First-principles data

Crystal  Space group  Functional  Result
CsBr2F7  P21/c  r²SCAN  nearest neighbours (Br–F) 1.80 Å; nearest neighbours (Cs–F) 3.05 Å
Ti4C2AsS  P-6m2  r²SCAN  nearest neighbours (Ti–C) 2.16 Å; nearest neighbours (Ti–S) 2.51 Å; nearest neighbours (Ti–As) 2.61 Å
ErZrSb  I4/mmm  r²SCAN  nearest neighbours (Zr–Zr) 3.01 Å; nearest neighbours (Zr–Sb) 3.07 Å; nearest neighbours (Er–Sb) 3.08 Å
CoSn2  Fm-3m  r²SCAN  nearest neighbours (Co–Sn) 2.66 Å
CaYAgTe3  Pnma  r2SCAN+rVV10  nearest neighbours (Ag–Te) 2.81 Å; nearest neighbours (Y–Te) 3.06 Å; nearest neighbours (Ca–Te) 3.21 Å
Cu2ZnSbS4  I-42m  r²SCAN  nearest neighbours (Cu–S) 2.30 Å; nearest neighbours (Zn–S) 2.34 Å; nearest neighbours (Sb–S) 2.56 Å
Cs3KOBr2  Immm  r2SCAN+rVV10  nearest neighbours (K–O) 2.61 Å; nearest neighbours (Cs–O) 2.80 Å; nearest neighbours (Cs–Br) 3.63 Å
Y4PNSe2  P2/m  r²SCAN  nearest neighbours (Y–N) 2.52 Å; nearest neighbours (Y–P) 2.71 Å; nearest neighbours (Y–Se) 2.86 Å
Ag5PtCl12  P-1  r2SCAN+rVV10  nearest neighbours (Pt–Cl) 2.33 Å; nearest neighbours (Ag–Cl) 2.44 Å
CaY2SnN  P4/mmm  r²SCAN  nearest neighbours (Y–N) 2.40 Å; nearest neighbours (Ca–N) 2.42 Å; nearest neighbours (Ca–Sn) 3.39 Å
GdMnTeO6  C2/c  r2SCAN+U  nearest neighbours (Te–O) 1.89 Å; nearest neighbours (Mn–O) 1.94 Å; nearest neighbours (Gd–O) 2.30 Å
CuPO3F·2H2O  P21/c  r2SCAN+rVV10  nearest neighbours (H–O) 0.98 Å; nearest neighbours (P–O) 1.50 Å; nearest neighbours (P–F) 1.57 Å; nearest neighbours (Cu–O) 1.90 Å
Y2CoIr  Fm-3m  r²SCAN  nearest neighbours (Y–Co) 2.95 Å; nearest neighbours (Y–Ir) 2.95 Å
Pd6AgAs  C2/m  r²SCAN  nearest neighbours (Pd–As) 2.41 Å; nearest neighbours (Pd–Ag) 2.61 Å
Y4Sb3Te  Pm-3m  r2SCAN+rVV10  nearest neighbours (Y–Sb) 3.08 Å; nearest neighbours (Y–Te) 3.08 Å
ScNi4Ga2  Fmmm  r²SCAN  nearest neighbours (Ni–Ga) 2.33 Å; nearest neighbours (Ni–Ni) 2.44 Å; nearest neighbours (Sc–Ni) 2.49 Å